Computed values

crystal	space group	system	lab value	theory	result
CdHfN2	I41/amd	-	-	PET-MAD-S 1.6 (machine-learned potential)	lowest zone-centre optic mode frequency (negative when imaginary) -43.27 cm⁻¹
LuPtC2	P4/nmm	-	-	HSE06	lowest zone-centre optic mode frequency (negative when imaginary) -132.6 cm⁻¹
NaLaZr2O6	P4/mmm	-	-	MACE-MPA-0 (machine-learned potential)	lowest zone-centre optic mode frequency (negative when imaginary) -97.17 cm⁻¹
Al5N3As2	R3m	-	-	PET-OMAD-S (machine-learned potential)	lowest zone-centre optic mode frequency (negative when imaginary) 20.15 cm⁻¹
ordered TiPdGe0.5Si0.5	Pmc21	-	-	PET-OMat-S (machine-learned potential)	lowest zone-centre optic mode frequency (negative when imaginary) 91.54 cm⁻¹
ordered MoS0.5Se1.5	P3m1	-1.5% biaxial strain in the (0001) plane	-	rev-vdW-DF2	lowest zone-centre optic mode frequency (negative when imaginary) 27.71 cm⁻¹
Y2CoMnO6	R-3	-	-	PBEsol	lowest zone-centre optic mode frequency (negative when imaginary) 42.83 cm⁻¹
MgAl2P2	P63/mmc	-	-	PET-OMAD-S (machine-learned potential)	lowest zone-centre optic mode frequency (negative when imaginary) 49.30 cm⁻¹
Sr2SnZr3O9	P4/mmm	-	-	MACE-MPA-0 (machine-learned potential)	lowest zone-centre optic mode frequency (negative when imaginary) -156.0 cm⁻¹
Y2Pt3PdZn2	P3m1	-	-	PET-OMAD-S (machine-learned potential)	lowest zone-centre optic mode frequency (negative when imaginary) 59.16 cm⁻¹
NbRu5CoAl5	I-4m2	-	-	PBEsol	lowest zone-centre optic mode frequency (negative when imaginary) 126.7 cm⁻¹
Mn2Fe2PtNi3	I4mm	-	-	PBEsol	lowest zone-centre optic mode frequency (negative when imaginary) 124.2 cm⁻¹
Y3AlO6	R3	at 3 GPa	-	PBEsol	lowest zone-centre optic mode frequency (negative when imaginary) 162.8 cm⁻¹; ⟨ε∞⟩ 4.225; n∞ (orientational average) 2.055; extraordinary minus ordinary refractive index -0.060
C10Br8N2	P21/c	at 3 GPa	-	MACE-MPA-0+D3(BJ) (machine-learned potential)	lowest zone-centre optic mode frequency (negative when imaginary) 12.44 cm⁻¹
Fe3Pt4In	Pmmm	-	-	LDA	lowest zone-centre optic mode frequency (negative when imaginary) 66.48 cm⁻¹
hafnium silicon selenide	P4/nmm	-	-	r2SCAN	lowest zone-centre optic mode frequency (negative when imaginary) 93.69 cm⁻¹
Sr4AsBr5	C2/m	-	-	PET-MAD-S 1.6 (machine-learned potential)	lowest zone-centre optic mode frequency (negative when imaginary) 33.88 cm⁻¹
AuCuSnTe3	P21/m	-	-	PET-OMAD-S (machine-learned potential)	lowest zone-centre optic mode frequency (negative when imaginary) 23.42 cm⁻¹
Na2InBO4	I-4	-	-	PBEsol	lowest zone-centre optic mode frequency (negative when imaginary) 124.0 cm⁻¹; ⟨ε∞⟩ 3.351; n∞ (orientational average) 1.831; extraordinary minus ordinary refractive index 0.039
NbRh2	Fd-3m	-	-	PET-OMat-S (machine-learned potential)	lowest zone-centre optic mode frequency (negative when imaginary) -101.6 cm⁻¹
Ge7C	Pmm2	-	-	PET-OMat-S (machine-learned potential)	lowest zone-centre optic mode frequency (negative when imaginary) 63.74 cm⁻¹
Mg2Cd3InCu2	C222	-	-	PBEsol	lowest zone-centre optic mode frequency (negative when imaginary) 17.72 cm⁻¹
rocksalt thallium chloride	Fm-3m	+1% biaxial strain in the (110) plane	unstrained TlCl (Pm-3m): electronic permittivity 5.1 (square of refractive index), refractive index 2.25 (printed as n_e)	PBEsol	lowest zone-centre optic mode frequency (negative when imaginary) 68.06 cm⁻¹; ⟨ε∞⟩ 4.611; n∞ (orientational average) 2.147
Ag3Hg	Pm-3m	-	-	PET-OMAD-S (machine-learned potential)	lowest zone-centre optic mode frequency (negative when imaginary) 95.15 cm⁻¹
Au7Al	I4/mmm	-	-	PET-OMAD-S (machine-learned potential)	lowest zone-centre optic mode frequency (negative when imaginary) 47.95 cm⁻¹
Fe5Cu3	R-3m	-	-	EAM (force field)	lowest zone-centre optic mode frequency (negative when imaginary) 88.11 cm⁻¹
Sc6TeO4	C2/m	-	-	MACE-MPA-0 (machine-learned potential)	lowest zone-centre optic mode frequency (negative when imaginary) -61.66 cm⁻¹
KCoO2	R-3m	-	-	r2SCAN	lowest zone-centre optic mode frequency (negative when imaginary) 146.4 cm⁻¹
Ti2V3Fe	R-3m	-	-	SevenNet-0 (machine-learned potential)	lowest zone-centre optic mode frequency (negative when imaginary) 75.28 cm⁻¹
Cs6H4ClF	C2/m	-	-	r²SCAN+D3(BJ)	lowest zone-centre optic mode frequency (negative when imaginary) 30.48 cm⁻¹; ⟨ε∞⟩ 2.686; n∞ (orientational average) 1.639
ZrSnS4	P-4m2	-	-	PET-OMat-S (machine-learned potential)	lowest zone-centre optic mode frequency (negative when imaginary) 33.74 cm⁻¹
CH3F2NOS	P-1	at 0.5 GPa	-	r²SCAN+D3(BJ)	lowest zone-centre optic mode frequency (negative when imaginary) 39.78 cm⁻¹